DFT results

- PtBi2Se in R-3m, (11-20) surface, 7.9 Å film: TM density of states within about 0.2 eV of the Fermi level 0.576 states/eV per atom